DFT results

r2SCAN run on W_Ir at the Σ5 (310)[001] STGB of CsCl-type IrAl, Ir-site substitution at the site of greatest compression, GB area per solute 0.85 nm² (remark: not checked against measurements) finished: segregation energy relative to a substitutional site in bulk IrAl (negative = favorable segregation) = 0.72 eV